Compound & Symmetry & Method & Remark & ΔE_mix vs. P63/mmc Cu2Cd and P63/mmc Ag2Cd [meV per atom] \\
\hline
CuAgCd & Cmcm, No. 63 & DFT (PBE) & doubtful: the cell and its end members may not have kept one structure & 24.96 \\